Relaxed structures from a DFT study of Mo substituting for Si at the asymmetric 60° grain boundary (-9 3 4)/(-5 -1 20) in C11b MoSi2

They can include metastable forms and reference structures, such as a clean host or a free molecule. Learned potentials proposed many of the starting structures, and made any amorphous part.

The guest in the perfect crystal (Mo97Si191), relaxed in r2SCAN:
288
Lattice="16.3259 0 0 6.2792 15.6866 0 -6.9071 6.6368 15.0217" pbc="T T T"
Mo 3.141 7.846 0.001
Mo 22.591 15.677 0.002
Si 8.172 1.283 0.107
Si 11.304 9.128 0.105
Si 16.326 2.6 0.206
Si 19.465 10.464 0.211
Mo 8.151 3.899 0.318
Mo 11.304 11.738 0.315
Si 16.309 5.197 0.421
Si 19.464 13.027 0.417
Si 8.168 6.519 0.525
Si 11.308 14.334 0.526
Mo 16.328 7.8 0.626
Mo 19.464 15.64 0.627
Si 8.167 9.082 0.732
Si 5.088 1.188 0.779
Si 13.183 2.564 0.837
Si 16.325 10.411 0.837
Mo 8.164 11.689 0.941
Mo 5.043 3.876 0.958
Si 13.187 5.132 1.043
Si 16.327 12.975 1.044
Si 5.032 6.484 1.156
Si 8.16 14.29 1.155
Mo 13.188 7.744 1.253
Mo 16.326 15.588 1.254
Si 1.848 1.161 1.384
Si 5.024 9.039 1.358
Si 10.05 2.515 1.465
Si 13.187 10.355 1.464
Mo 1.882 3.807 1.563
Mo 5.023 11.642 1.567
Si 10.051 5.084 1.671
Si 13.191 12.918 1.672
Si 1.881 6.427 1.783
Si 5.018 14.249 1.777
Mo 10.049 7.695 1.88
Mo 13.193 15.532 1.883
Si 15.063 1.134 1.986
Si 18.209 8.988 1.983
Si 6.928 2.464 2.103
Si 10.049 10.305 2.092
Mo 15.077 3.749 2.192
Mo 18.21 11.593 2.192
Si 6.943 5.047 2.321
Si 10.048 12.868 2.299
Si 15.067 6.365 2.403
Si 18.211 14.203 2.403
Mo 6.91 7.648 2.508
Mo 10.049 15.474 2.516
Si 15.069 8.93 2.61
Si 18.211 16.771 2.609
Si 3.759 2.396 2.708
Si 6.909 10.258 2.717
Mo 11.935 3.698 2.817
Mo 15.072 11.54 2.819
Si 3.772 5.002 2.945
Si 6.907 12.821 2.924
Si 11.933 6.311 3.029
Si 15.08 14.147 3.033
Mo 3.767 7.601 3.131
Mo 6.906 15.434 3.132
Si 11.932 8.878 3.236
Si 15.078 16.718 3.238
Si 0.62 2.362 3.35
Si 3.768 10.211 3.343
Mo 8.798 3.649 3.447
Mo 11.933 11.488 3.447
Si 3.768 12.775 3.548
Si 0.612 4.938 3.568
Si 8.801 6.265 3.661
Si 11.933 14.095 3.66
Mo 0.628 7.546 3.756
Mo 3.769 15.387 3.757
Si 8.794 8.83 3.864
Si 11.937 16.668 3.868
Si 13.814 2.313 3.969
Si 16.955 10.158 3.968
Mo 5.652 3.597 4.058
Mo 8.793 11.438 4.073
Si 13.814 4.882 4.174
Si 16.957 12.724 4.174
Si 5.654 6.216 4.284
Si 8.791 14.046 4.285
Mo 13.816 7.494 4.384
Mo 16.956 15.337 4.383
Si 5.654 8.781 4.489
Si 8.786 16.617 4.492
Si 10.681 2.263 4.595
Si 13.816 10.106 4.594
Mo 2.508 3.549 4.684
Mo 5.652 11.39 4.697
Si 10.679 4.831 4.801
Si 13.817 12.673 4.801
Si 2.511 6.165 4.909
Si 5.649 13.998 4.91
Mo 10.677 7.444 5.011
Mo 13.816 15.286 5.008
Si 2.512 8.731 5.113
Si 5.649 16.568 5.114
Si 10.676 10.055 5.221
Si 13.818 17.899 5.22
Mo -0.628 3.496 5.323
Mo 2.512 11.34 5.322
Si 7.538 4.782 5.426
Si 10.676 12.621 5.428
Si -0.63 6.111 5.535
Si 2.513 13.952 5.532
Mo 7.536 7.393 5.636
Mo 10.675 15.238 5.634
Si 15.698 8.678 5.738
Si 18.839 16.52 5.738
Si 7.536 10.006 5.847
Si 10.674 17.847 5.845
Mo 12.56 3.446 5.947
Mo 15.699 11.289 5.948
Si 4.395 4.73 6.048
Si 7.534 12.572 6.053
Si 12.56 6.059 6.158
Si 15.7 13.902 6.157
Mo 4.395 7.343 6.259
Mo 7.534 15.185 6.259
Si 12.559 8.627 6.364
Si 15.7 16.47 6.363
Si 4.396 9.956 6.471
Si 7.533 17.797 6.47
Mo 9.419 3.396 6.572
Mo 12.56 11.239 6.578
Si 1.256 4.68 6.675
Si 4.395 12.523 6.677
Si 9.419 6.009 6.784
Si 12.559 13.852 6.783
Mo 1.256 7.292 6.885
Mo 4.396 15.135 6.886
Si 9.418 8.577 6.99
Si 12.559 16.42 6.988
Si 1.258 9.906 7.092
Si 4.395 17.746 7.097
Mo 6.278 3.346 7.193
Mo 9.42 11.189 7.204
Si -1.884 4.628 7.302
Si 1.258 12.474 7.3
Si 6.278 5.959 7.408
Si 9.418 13.801 7.409
Mo -1.882 7.242 7.513
Mo 1.257 15.086 7.51
Si 6.278 8.527 7.615
Si 9.417 16.369 7.614
Si 14.444 9.856 7.72
Si 17.582 17.698 7.72
Mo 6.279 11.138 7.826
Mo 9.418 18.982 7.818
Si 11.303 4.578 7.926
Si 14.443 12.425 7.926
Si 3.14 5.908 8.032
Si 6.278 13.75 8.035
Mo 11.303 7.193 8.138
Mo 14.442 15.036 8.136
Si 3.139 8.476 8.24
Si 6.278 16.318 8.241
Si 11.301 9.803 8.346
Si 14.442 17.648 8.345
Mo 6.28 18.93 8.449
Mo 3.139 11.088 8.451
Si 8.162 4.528 8.551
Si 11.302 12.372 8.555
Si 0.004 5.853 8.653
Si 3.14 13.701 8.659
Mo 8.161 7.141 8.764
Mo 11.302 14.986 8.763
Si 0.003 8.425 8.861
Si 3.14 16.269 8.866
Si 8.159 9.754 8.973
Si 11.301 17.598 8.971
Mo 0.002 11.04 9.073
Mo 3.14 18.88 9.074
Si 5.022 4.479 9.176
Si 8.16 12.323 9.179
Si -3.141 5.801 9.28
Si 0.005 13.657 9.278
Mo 5.021 7.091 9.388
Mo 8.162 14.935 9.388
Si 13.187 8.374 9.483
Si 16.326 16.221 9.489
Si 5.02 9.704 9.598
Si 8.162 17.547 9.597
Mo 13.189 10.988 9.71
Mo 16.325 18.83 9.7
Si 1.884 4.427 9.802
Si 5.021 12.272 9.804
Si 10.043 5.752 9.906
Si 13.185 13.607 9.908
Mo 1.881 7.04 10.013
Mo 5.022 14.884 10.014
Si 10.039 8.323 10.113
Si 13.186 16.172 10.114
Si 1.884 9.655 10.222
Si 5.023 17.494 10.224
Mo 10.045 10.939 10.337
Mo 13.184 18.782 10.325
Si 1.884 12.224 10.428
Si 5.025 20.059 10.427
Si 6.902 5.705 10.534
Si 10.043 13.556 10.534
Mo -1.254 6.987 10.636
Mo 1.884 14.835 10.64
Si 6.902 8.273 10.742
Si 10.044 16.121 10.741
Si -1.246 9.605 10.834
Si 1.884 17.445 10.847
Mo 6.903 10.888 10.953
Si -1.238 12.188 11.026
Mo 10.045 18.732 10.951
Si 1.883 20.008 11.053
Si 3.766 5.656 11.161
Si 6.902 13.503 11.161
Mo 11.926 6.929 11.253
Mo 15.07 14.788 11.265
Si 3.766 8.225 11.368
Si 6.905 16.068 11.368
Si 11.922 9.536 11.48
Si 15.07 17.398 11.474
Mo 3.761 10.837 11.581
Mo 6.908 18.679 11.578
Si 11.924 12.141 11.665
Si 15.068 19.961 11.68
Si 0.633 5.6 11.787
Si 3.766 13.45 11.789
Mo 8.789 6.888 11.892
Mo 11.929 14.74 11.893
Si 0.632 8.172 11.989
Si 3.768 16.017 11.994
Si 8.781 9.503 12.098
Si 11.929 17.351 12.1
Mo 0.613 10.788 12.207
Mo 3.768 18.627 12.205
Si 8.771 12.078 12.298
Si 11.928 19.915 12.306
Si -2.508 5.539 12.409
Si 0.631 13.407 12.413
Mo 5.649 6.84 12.517
Mo 8.791 14.685 12.519
Si -2.488 8.094 12.554
Si 0.63 15.971 12.619
Si 5.648 9.453 12.727
Si 8.79 17.297 12.727
Mo -2.509 10.758 12.82
Mo 0.628 18.578 12.831
Si 5.648 12.021 12.934
Si 8.792 19.863 12.933
Si -2.507 13.371 13.036
Si 0.622 21.182 13.036
Mo 2.51 6.792 13.145
Mo 5.65 14.633 13.145
Si 10.644 8.06 13.233
Si 13.814 15.927 13.246
Si 2.513 9.402 13.354
Si 5.653 17.243 13.353
Mo 10.678 10.691 13.462
Mo 13.812 18.53 13.456
Si 2.51 11.97 13.561
Si 5.654 19.806 13.559
Si 10.668 13.314 13.664
Si 13.808 21.138 13.666
Mo -0.618 6.728 13.767
Mo 2.512 14.584 13.771
Si 7.527 8.022 13.871
Si 10.673 15.876 13.873
Si -0.637 9.334 13.978
Si 2.513 17.192 13.98
Mo 7.538 10.638 14.081
Mo 10.674 18.481 14.083
Si -0.602 11.947 14.184
Si 2.512 19.748 14.186
Si 7.531 13.253 14.293
Si 10.674 21.092 14.293
Mo -3.762 6.706 14.399
Mo -0.627 14.541 14.397
Si 4.395 7.973 14.499
Si 7.533 15.818 14.5
Mo -3.666 9.301 14.622
Si -0.628 17.148 14.607
Mo 4.393 10.586 14.71
Mo 7.536 18.428 14.71
Si -3.774 11.924 14.815
Si -0.63 19.709 14.813
Si 4.396 13.199 14.92
Si 7.541 21.035 14.918

The guest in the perfect crystal (Mo97Si191), relaxed in r2SCAN:
288
Lattice="16.3259 0 0 6.2792 15.6866 0 -6.9071 6.6368 15.0217" pbc="T T T"
Mo 16.322 0.013 -0.001
Mo 3.139 7.848 0.003
Si 8.164 1.284 0.104
Mo 16.197 2.613 0.134
Si 11.3 9.133 0.104
Si 19.466 10.457 0.211
Mo 8.168 3.897 0.313
Mo 11.305 11.74 0.314
Si 16.335 5.232 0.426
Si 19.464 13.018 0.418
Si 8.164 6.511 0.525
Si 11.31 14.348 0.524
Mo 16.325 7.794 0.626
Mo 19.457 15.625 0.629
Si 5.031 1.233 0.733
Si 8.164 9.077 0.731
Si 13.199 2.546 0.841
Si 16.326 10.411 0.837
Mo 5.023 3.848 0.942
Mo 8.164 11.687 0.941
Si 16.325 12.974 1.044
Si 13.161 5.158 1.051
Si 5.029 6.463 1.152
Si 8.172 14.292 1.154
Mo 13.186 7.752 1.255
Mo 16.329 15.589 1.253
Si 1.9 1.175 1.364
Si 5.026 9.027 1.358
Si 10.047 2.512 1.464
Si 13.186 10.361 1.464
Mo 1.878 3.798 1.561
Mo 5.025 11.636 1.567
Si 10.049 5.08 1.669
Si 13.188 12.925 1.67
Si 1.891 6.421 1.781
Si 5.022 14.236 1.781
Mo 10.049 7.693 1.88
Mo 13.189 15.537 1.88
Si 15.06 1.099 2.04
Si 18.212 8.984 1.984
Si 6.911 2.462 2.09
Si 10.048 10.305 2.09
Mo 15.074 3.76 2.202
Mo 18.21 11.589 2.193
Si 6.911 5.031 2.296
Si 10.05 12.87 2.297
Si 15.066 6.376 2.409
Si 18.206 14.196 2.404
Mo 6.91 7.642 2.506
Mo 10.048 15.484 2.504
Si 15.071 8.937 2.61
Si 18.208 16.767 2.615
Si 3.774 2.411 2.717
Si 6.91 10.252 2.719
Mo 11.946 3.698 2.817
Mo 15.072 11.541 2.818
Si 3.783 4.982 2.93
Si 6.91 12.816 2.925
Si 11.928 6.316 3.032
Si 15.072 14.152 3.029
Mo 3.769 7.593 3.132
Mo 6.913 15.421 3.145
Si 11.929 8.881 3.237
Si 15.072 16.72 3.235
Si 0.639 2.347 3.335
Si 3.77 10.204 3.343
Mo 8.799 3.646 3.443
Mo 11.932 11.49 3.445
Si 0.635 4.943 3.563
Si 3.768 12.767 3.551
Si 8.793 6.259 3.655
Si 11.934 14.1 3.655
Mo 0.63 7.547 3.755
Mo 3.769 15.381 3.76
Si 8.792 8.826 3.862
Si 11.935 16.668 3.861
Si 13.809 2.31 3.981
Si 16.955 10.158 3.969
Mo 5.656 3.595 4.07
Mo 8.793 11.436 4.074
Si 13.8 4.889 4.201
Si 16.955 12.722 4.175
Si 5.656 6.209 4.283
Si 8.796 14.045 4.285
Mo 13.815 7.495 4.384
Mo 16.957 15.335 4.383
Si 5.654 8.775 4.488
Si 8.798 16.617 4.49
Si 10.676 2.261 4.595
Si 13.815 10.107 4.594
Mo 2.514 3.547 4.689
Mo 5.653 11.385 4.7
Si 10.675 4.83 4.801
Si 13.816 12.673 4.799
Si 2.516 6.161 4.909
Si 5.654 13.994 4.912
Mo 10.676 7.442 5.01
Mo 13.817 15.286 5.008
Si 2.514 8.727 5.114
Si 5.653 16.566 5.121
Si 10.676 10.055 5.221
Si 13.818 17.898 5.219
Mo -0.63 3.495 5.314
Mo 2.513 11.337 5.323
Si 7.538 4.779 5.425
Si 10.678 12.622 5.426
Si -0.626 6.112 5.534
Si 2.509 13.946 5.537
Mo 7.538 7.391 5.637
Mo 10.677 15.234 5.634
Si 15.699 8.678 5.739
Si 18.836 16.516 5.742
Si 7.537 10.003 5.846
Si 10.678 17.847 5.844
Mo 12.558 3.445 5.95
Mo 15.699 11.289 5.947
Si 4.398 4.729 6.05
Si 7.537 12.569 6.054
Si 12.556 6.06 6.163
Si 15.698 13.9 6.157
Mo 4.397 7.341 6.261
Mo 7.537 15.185 6.262
Si 12.559 8.627 6.365
Si 15.699 16.468 6.363
Si 4.397 9.953 6.472
Si 7.538 17.795 6.471
Mo 9.421 3.395 6.572
Mo 12.559 11.238 6.574
Si 1.257 4.678 6.674
Si 4.396 12.52 6.678
Si 9.42 6.007 6.784
Si 12.561 13.851 6.782
Mo 1.256 7.291 6.884
Mo 4.395 15.133 6.886
Si 9.42 8.575 6.99
Si 12.56 16.419 6.988
Si 1.256 9.904 7.096
Si 4.395 17.746 7.097
Mo 6.28 3.344 7.198
Mo 9.421 11.187 7.206
Si -1.883 4.628 7.302
Si 1.255 12.47 7.303
Si 6.28 5.956 7.409
Si 9.42 13.8 7.409
Mo -1.883 7.241 7.511
Mo 1.256 15.083 7.511
Si 6.28 8.524 7.615
Si 9.42 16.368 7.614
Si 14.444 9.854 7.719
Si 17.581 17.695 7.724
Mo 6.281 11.136 7.832
Mo 9.418 18.98 7.82
Si 11.303 4.576 7.928
Si 14.444 12.422 7.926
Si 3.139 5.906 8.032
Si 6.28 13.75 8.035
Mo 11.304 7.19 8.14
Mo 14.443 15.034 8.136
Si 3.139 8.474 8.24
Si 6.279 16.318 8.24
Si 11.306 9.804 8.347
Si 14.443 17.646 8.346
Mo 6.279 18.93 8.445
Mo 3.139 11.086 8.451
Si 8.164 4.525 8.551
Si 11.305 12.372 8.552
Si 0 5.856 8.658
Si 3.138 13.699 8.66
Mo 8.164 7.142 8.766
Mo 11.303 14.984 8.762
Si -0.001 8.424 8.864
Si 3.139 16.267 8.866
Si 8.164 9.751 8.973
Si 11.303 17.596 8.97
Mo -0.001 11.037 9.076
Mo 3.14 18.879 9.075
Si 5.023 4.476 9.176
Si 8.164 12.32 9.181
Si -3.136 5.802 9.282
Si -0.001 13.65 9.284
Mo 5.022 7.089 9.39
Mo 8.163 14.934 9.389
Si 13.19 8.373 9.489
Si 16.325 16.217 9.491
Si 5.02 9.703 9.597
Si 8.162 17.546 9.596
Mo 13.188 10.988 9.7
Mo 16.326 18.828 9.701
Si 1.881 4.426 9.801
Si 5.02 12.272 9.803
Si 10.047 5.75 9.907
Si 13.191 13.603 9.906
Mo 1.882 7.039 10.013
Mo 5.022 14.884 10.014
Si 10.052 8.321 10.113
Si 13.187 16.168 10.115
Si 1.877 9.652 10.221
Si 5.023 17.496 10.222
Mo 10.052 10.937 10.342
Mo 13.186 18.778 10.326
Si 1.879 12.221 10.428
Si 5.024 20.062 10.429
Si 6.906 5.698 10.53
Si 10.048 13.556 10.533
Mo -1.256 6.988 10.639
Mo 1.882 14.833 10.639
Si 6.901 8.271 10.736
Si 10.048 16.121 10.74
Si -1.255 9.602 10.848
Si 1.883 17.443 10.849
Mo 6.908 10.884 10.968
Mo 10.045 18.729 10.951
Si -1.255 12.171 11.055
Si 1.886 20.008 11.054
Si 3.757 5.649 11.155
Si 6.905 13.507 11.159
Mo -4.393 6.936 11.265
Mo -1.256 14.783 11.266
Si 3.759 8.22 11.364
Si 6.905 16.072 11.366
Si 11.941 9.553 11.466
Si 15.07 17.392 11.473
Mo 3.76 10.838 11.576
Mo 6.907 18.68 11.577
Si 11.95 12.132 11.66
Si 15.07 19.956 11.679
Si 0.626 5.604 11.787
Si 3.757 13.456 11.783
Mo 8.79 6.877 11.881
Mo 11.931 14.735 11.892
Si 0.627 8.172 11.994
Si 3.765 16.019 11.993
Si 8.802 9.483 12.11
Si 11.931 17.344 12.1
Mo 0.625 10.785 12.206
Mo 3.769 18.627 12.204
Si 8.786 12.098 12.285
Si 11.927 19.906 12.304
Si -2.505 5.549 12.413
Si 0.626 13.399 12.415
Mo 5.643 6.833 12.512
Mo 8.792 14.691 12.517
Si -2.503 8.122 12.618
Si 0.628 15.965 12.62
Si 5.627 9.454 12.712
Si 8.79 17.299 12.726
Mo -2.518 10.736 12.832
Mo 0.629 18.575 12.831
Si 5.609 12.042 12.908
Si 8.789 19.862 12.932
Si -2.508 13.352 13.041
Si 0.632 21.176 13.035
Mo 2.512 6.788 13.142
Mo 5.648 14.637 13.142
Si 10.723 8.047 13.216
Si 13.816 15.916 13.246
Si 2.509 9.402 13.352
Si 5.65 17.248 13.353
Mo 10.682 10.697 13.46
Mo 13.813 18.524 13.456
Si 2.508 11.971 13.559
Si 5.653 19.812 13.56
Si 10.679 13.315 13.662
Si 13.811 21.118 13.663
Mo -0.625 6.74 13.77
Si 7.454 7.972 13.812
Mo 2.511 14.582 13.77
Si 10.676 15.874 13.874
Si -0.623 9.35 13.981
Si 2.514 17.192 13.98
Mo 7.504 10.677 14.066
Mo 10.674 18.478 14.083
Si -0.628 11.919 14.187
Si 2.515 19.756 14.186
Si 7.527 13.274 14.29
Si 10.669 21.084 14.294
Mo -3.751 6.675 14.394
Mo -0.628 14.532 14.397
Si 4.387 7.969 14.497
Si 7.534 15.826 14.5
Si -3.766 9.286 14.614
Si -0.626 17.14 14.607
Mo 4.408 10.584 14.705
Mo 7.536 18.43 14.709
Si -3.751 11.882 14.813
Si -0.626 19.696 14.813
Si 4.391 13.206 14.92
Si 7.536 21.041 14.919
